Within detailed balance with unit sticking on optB88-vdW//rev-vdW-DF2, SiBrI$_3$ adsorbed on Si-terminated ZrSi$_2$(021) (c < a < b) (remark: the same calculation in rev-vdW-DF2 missed its lab check on binding energies; an adsorbed state has a lower form, perhaps behind a barrier; some starts fell apart, so it may be short-lived) is found to have a log10(k$_d$/s⁻¹) for desorption at 200 °C of 6.6, a log10(k$_d$/s⁻¹) for desorption at 300 °C of 8.2 and a log10(k$_d$/s⁻¹) for desorption at 400 °C of 9.4.
Within binary-encounter-Bethe (BEB) theory on G0W0 levels//ωB97X-D3(BJ), gaseous SnMeF2 (name: difluoro(methyl)tin) (remark: not checked against measurements) is found to have a total cross section for ionization by electron impact at 70 eV of 8.80 Å², a total cross section for ionization by electron impact at 100 eV of 8.85 Å², a total cross section for ionization by electron impact at 200 eV of 7.42 Å², a total cross section for ionization by electron impact at 500 eV of 4.56 Å² and a total cross section for ionization by electron impact at 1000 eV of 2.82 Å².
the HF-assisted hydrolysis of the Si-O bond of Si(OH)$_3$-OH in aqueous solution (1 M etchant, 3 more waters treated explicitly, associative channel) was studied in DLPNO-CCSD(T)/CBS//B3LYP-D4 plus ωB97M-V/SMD solvation (remark: this method missed its lab check), where its Δ‡G at 25 °C (greatest increase from the reactants or any preceding local minimum) equals 88.5 kJ/mol and its log10 k (Eyring, per bond, k in s⁻¹, 25 °C, 1 M etchant) equals -2.7.
the elementary step TiI4(ads) + Al(ads) → TiI3(ads) + AlI(ads) on Al-terminated Al3Ti(110) at a precoverage of 17.1 Al nm⁻² (1.4 nm² of surface per periodic cell) was studied in optB88-vdW//rev-vdW-DF2 (remark: the same calculation in rev-vdW-DF2 missed its lab check on clean surfaces' barriers; the surface itself rearranges; only an estimate, as no saddle converged), where its E$_{TS}$(covered) − E$_{TS}$(clean), both relative to the gas phase equals 0.52 eV.
Within r2SCAN+rVV10 on r2SCAN geometries, one impact of a neutral 25 eV He atom on pristine W(100) (at normal incidence, lateral offsets 1.45 Å and 1.70 Å from two W atoms at the top, surface at 0 K) (remark: not checked against measurements; one trajectory, not a mean; too near zero to tell its sign) is found to have a ΔE from the pre-impact slab and free projectile to the relaxed slab and everything that left it, at rest of -0.11 eV.
The reaction O-AlEt2* + H2 → O-AlHEt* + C2H6 (co-reactant's ligand exchange; following O-H* + AlEt3 → O-AlEt2* + C2H6; the grafted Al is bonded to one O and one OH of the surface) on α-cristobalite SiO2(101) with 4.9 single silanols per nm² (1.63 nm² cell) was studied in r2SCAN+rVV10 (remark: this method missed its lab check on barriers), where its intrinsic activation energy (adsorbed state to transition state) equals 1.56 eV, its transition-state energy relative to the separated reactants equals 1.49 eV and its activation barrier for the reverse reaction, starting from the adsorbed products equals 1.36 eV.
the transition state for diffusion of F into the Co/Si-terminated CoSi2(110) surface (the most weakly bound atom of an adsorbed layer of 9.9 F atoms/nm² (8 per cell), with the others left on the surface, between its most stable site up to 2.15 Å deep and that 2.15 to 4.3 Å deep) was studied in rev-vdW-DF2 (remark: the layer reconstructs the surface, and other reconstructions may be lower), where its vertical offset of F above the highest atoms of the clean substrate equals -2.24 Å, its nearest F–Si separation equals 1.79 Å, its nearest F–Co separation equals 1.97 Å, its r(F···F) to the closest other F in the layer equals 4.74 Å and its Bader net atomic charge Q(F) equals -0.90 e.
the reaction Ru(acac)2(CO)2* → Ru(acac)2(CO)* + CO* on Al-terminated RuAl(100) precovered with 14.9 Al per nm² (1.61 nm² cell, acac: acetylacetonate) was studied in r2SCAN+rVV10//rev-vdW-DF2 (remark: the same calculation in rev-vdW-DF2 missed its lab check on clean surfaces' barriers; the layer is metastable; the clean surface was searched harder than the layer; it binds differently on the clean surface), where its E$_{TS}$(covered) − E$_{TS}$(clean), both relative to the gas phase equals 1.40 eV.
An O atom (bonded to 2 Si at 1.57 to 1.68 Å with an angle of 132°; 2.9 Å from the defect's centre; 3.2 Å into the amorphous SiO2 from the interface at the Ga face (0001) of GaN) at an O vacancy (charge +2; 0.7 Å into the amorphous SiO2 from the interface at the Ga face (0001) of GaN) in a stack of GaN capped with SiO$_2$ on its polar surfaces was studied in HSE06 ΔSCF (remark: atoms' shifts narrowly missed their lab check; one small model of the interface), where its O 1s chemical shift relative to the same atom in the absence of the defect equals 2.22 eV.
Within collision-limit rate theory on r2SCAN-D4//ωB97X-D3(BJ), the gas-phase protolysis Rh(acac)(cod) + (CH3)3CNH2 → Rh((CH3)3CNH)(cod) + Hacac (Hacac: acetylacetone (enol), acac: acetylacetonate, cod: 1,5-cyclooctadiene) (remark: the same calculation in ωB97M-V missed its lab check on rates; no saddle was found, and the real rate may be far lower) is found to have an upper bound on log10 k$_{HPL}$ at 100 °C (k in cm³/molecule/s) of -29.5, an upper bound on log10 k$_{HPL}$ at 200 °C (k in cm³/molecule/s) of -25.1, an upper bound on log10 k$_{HPL}$ at 300 °C (k in cm³/molecule/s) of -22.2 and an upper bound on log10 k$_{HPL}$ at 400 °C (k in cm³/molecule/s) of -20.2.
The etch step (*Ge)2GeF2 + HCl(g) → (*Ge)GeClF2 + *GeH (HCl breaking the Ge-Ge back bond; once the site has reacted with 1 F2) on Ge(100)-(2×1), with one F on each dimer atom (1.28 nm² cell) was studied in RPBE//r2SCAN+rVV10 (remark: not checked against measurements), where its energy of adsorption before reaction (negative = favourable) equals 0.29 eV and its energy of the product state with respect to the non-interacting reactants equals 0.49 eV.
An O atom (bonded to 2 Ga and 1 Zn; 3.00 Å from the defect) at an O vacancy holding one H (charge -1; as H on metal; the missing O was bonded to 3 Ga; nearest metals Ga at 1.8 Å, Ga at 1.8 Å, Ga at 1.9 Å, Zn at 3.6 Å and Ga at 3.6 Å) in amorphous Ga-Zn mixed oxide with a molar Ga-to-Zn ratio of 5:1 was studied in r²SCAN (remark: such values missed their lab check; a learned potential made the glass; metals trap two of the electrons), where its NQCC C_Q for ¹⁷O equals 5.75 MHz and its quadrupole asymmetry parameter η equals 0.53.